First-principles data

crystal & space group & system & method & remark & spin density integrated over the atom's Voronoi cell [electrons] \\
\hline
orthorhombic HfO2 (hafnia) & No. 29 & N–Sc defect pair (N_O–Sc_Hf), charge +3, spin 1/2, on the O site with 3 Hf at a mean 2.10 Å, about C1 symmetry, nucleus: Sc with 6 O at 1.96 to 2.27 Å and 1 N at 2.29 Å, part of the defect, 2.29 Å from the atom with the most spin & PBEsol on HSE06 geometries & the electron may be partly the host's own & 0.025 \\